{"compound": "a Si dangling bond (backed by one Ge, one O and one Si) with added O near the interface of HfO2/SiO2 on Si0.75Ge0.25(001) strained to Si", "system": "0.6 Å into the Si0.75Ge0.25 from interface 1, the upper (001) face of Si0.75Ge0.25 against SiO2", "method": "DFT-HSE06", "remark": "one site in one model; shallow levels aren't counted; a lower structure may be missing; the passivant also bonds to other atoms; the defect moves or rebonds away from this site", "charge state with minimum formation energy at the Si0.75Ge0.25 VBM [e]": 1, "lowest-energy charge state with the Fermi level at the Si0.75Ge0.25 CBM [e]": -1}
{"compound": "interstitial H at the interface between SiO2 and Si0.75Ge0.25(001) strained to the Si lattice", "system": "8.3 Å into the Si0.75Ge0.25 from interface 1, bonded to 1 Ge + 1 Si at charge +1, bonded to 1 Si at charge -1", "method": "DFT-r2SCAN", "remark": "one site in one model; shallow levels aren't counted", "charge state with minimum formation energy at the Si0.75Ge0.25 VBM [e]": 1, "lowest-energy charge state with the Fermi level at the Si0.75Ge0.25 CBM [e]": -1}